{"compound": "La2Ir2O7", "space_group": "Fd-3m", "system": "P substituting for O (next to 4 La), 1 in 28", "method": "vdW-DF-C09", "DOS within ~0.4 eV of E_F [states/eV per atom]": 0.379}